DFT results

Formula & System & Theory & Remark & log10(kf/s⁻¹) at 200 °C & log10(kf/s⁻¹) at 300 °C & log10(kf/s⁻¹) at 400 °C \\
\hline
*(CH3)3CNH2 → *CH3C(CH2)(CH3)NH2 + *H on Rh(111) predosed with chlorine to 6.0 atoms nm⁻² & 1.01 nm² surface supercell & harmonic transition-state theory on optB88-vdW//rev-vdW-DF2 & the same calculation in rev-vdW-DF2 missed its lab check on clean surfaces' barriers; the barrier may be too high, as the path starts above the reactants' lowest state; may be too fast, as any rise to the separated fragments isn't counted & 4.9 & 6.3 & 7.2 \\
*CH3CH(CH3)OH → *CH3CH(CH3)O + *H on Ru(0001) predosed with oxygen to 9.8 atoms nm⁻² & 1.02 nm² surface supercell & harmonic transition-state theory on rev-vdW-DF2 & this method missed its lab check on clean surfaces' barriers; may be too fast, as any rise to the separated fragments isn't counted & 1.0 & 3.0 & 4.5 \\